Compound	Space group	Theory	Highest thickness-shear piezoelectric coupling K² [%]	Maximum e31,f [C m⁻²]	(e31,f²/ε)_max [GPa]
SnSe2	I-42d	r2SCAN+rVV10 and r2SCAN	0.8	0.19	0.33